First-principles data

Ti3AlC in R-3m, Pd_Al center, 1 in 7 by r2SCAN -> lattice constant a 5.893 Å, lattice constant c 7.204 Å, mean distance from the doped site to its 12 nearest neighbours 2.939 Å, change in volume per atom -0.194 %
V4AlGa5 in P1 by r2SCAN -> volume 14.3 Å³/atom
CuMnBiSe3 in P21/m, (010) surface, 3.9 Å film by HSE06 (remark: not the ground state) -> magnetic moment 0.83 μB/atom
CdHgZn2S3Se in Cm by PBEsol (remark: doubtful) -> static dielectric constant 11.7
CsZnInCl6 in P312, neutral V_Cl center, 27-atom cell, from the pure elements by PBEsol -> formation energy 2.74 eV
Ga4AlAs3Sb2 in Cm by MS1 -> calculated band gap 0.00 eV
tetragonal Zn3P2, Ir_Zn center (site 1 of 3), 1 in 24 by HSE06 (remark: doubtful: it includes the strain energy of another functional's geometry) -> substitution energy 1.63 eV
HgRhF6 in R-3, neutral Rh_i center, 32-atom cell by r2SCAN -> largest shift of a host atom 0.563 Å
Ag2Al3 in R-3m, neutral V_Ag center, 35-atom cell, Al-rich by r2SCAN -> formation energy 0.60 eV
SnSi3Se8 in C2 by HSE06 -> formation energy -0.47 eV/atom
Cs2ScCoBr6 (10-10) in P-3m1, 19.7 Å film by MACE-MPA-0+D3(BJ) (machine-learned potential) -> surface energy 0.19 J/m2
NiAsO4 in I41md by SCAN0 -> magnetic moment 0.17 μB/atom
Cr3MnO8 in Cm by PBEsol -> formation energy -1.82 eV/atom
V2MoIr in Fm-3m, Ni_Ir center, 1 in 8 by r2SCAN -> density of states within about 0.4 eV of the Fermi level 0.941 states/eV per atom, spin polarisation near the Fermi level 32.28 %, net spin moment of the cell 6.038 μB, largest spin moment on one atom 0.892 μB
Ca2PbI6 in P-31m, neutral I interstitial, 27-atom cell, from the pure elements by LDA (remark: doubtful: it includes the strain energy of another functional's geometry) -> formation energy 0.62 eV
GaAlO3 in Cm, N substituting for O (site 1 of 9), 1 in 27 by LDA -> net spin moment of the cell 1 μB, largest spin moment on one atom 0.629 μB